DFT results

| crystal | symmetry | case | functional | remark | result |
|---|---|---|---|---|---|
| 3R-MoS2 | R3m | +6.75% shear strain between [11-20] and [0001] | r2SCAN+rVV10 | - | ΔE vs. the undeformed cell 4.040 meV per atom; shear stress τ 1.028 GPa |
| In4AlN5 | Cm, monoclinic | (001) in-plane biaxial strain of -1% | PBEsol | - | ΔE vs. the undeformed cell 1.943 meV per atom; average in-plane stress (σxx + σyy)/2 (tensile > 0) -2.077 GPa |
| Sc5AgS8 | F-43m | +1% biaxial strain in the (111) plane | PBEsol | - | volume per atom 22 Å³ per atom |
| Nb3CrAl2B2 | P3m1, trigonal | - | RPA@r2SCAN | - | ΔHf -0.4 eV/atom |
| La2Ag3Au | Pmm2, orthorhombic | - | SevenNet-0 (machine-learned potential) | - | softest optical mode frequency at q = 0 (negative if unstable) 37.04 cm-1 |
| Ta4MoIr3 | I4/mmm | - | PBEsol+DMFT | - | largest local d moment surviving at long times in the paramagnet 0.032 Bohr magnetons; maximum instantaneous local moment of a d shell 1.652 Bohr magnetons; effective mass enhancement 1.005 |
| MgHfPd2 | Fm-3m, cubic | - | r2SCAN-L | - | electronic density of states near the Fermi level (within about 0.2 eV) 0.589 states/eV per atom; mean Fermi speed 5.937 10⁵ m/s |
| InAl3Sb2As2 | R3m, rhombohedral | - | LDA | doubtful: it includes the strain energy of another functional's geometry | ΔHf -0.2 eV/atom |
| Cd8SeTe7 | R3m, rhombohedral | - | MACE-MPA-0 (machine-learned potential) | - | elastic tensor component C44 10.02 GPa; VRH Poisson's ratio 0.342; polycrystalline longitudinal sound velocity 3.026 km s⁻¹; transverse sound velocity vt of the polycrystalline aggregate 1.483 km s⁻¹; elastic Debye temperature θD 150.2 K |
| Ti3GaN2 | P63/mmc | - | optB88-vdW | doubtful: it includes the strain energy of another functional's geometry | ΔHf -1.7 eV/atom |
| Ta3Ru | Pm-3n, cubic | - | PBEsol | - | B0 249 GPa |
| AlB3N4 | R3m, rhombohedral | - | LDA | doubtful: it includes the strain energy of another functional's geometry | ΔHf -1.6 eV/atom |
| NbWMoS6 | Cm, monoclinic | - | r2SCAN+rVV10 | - | ΔHf -1.1 eV/atom |
| YScO4 | Cm | +1% biaxial strain in the (001) plane | r²SCAN | doubtful | conduction-band effective mass 4.06 m₀ |
| In3GaP2Sb2 | Pm | - | LAK | - | electronic density of states near the Fermi level (within about 0.2 eV) 0.052 states/eV per atom |
| BaLiBi | P63/mmc | +1.8% shear strain between [0001] and [1-100] | GW (G₀W₀@HSE06) | - | computed band gap 1.3 eV |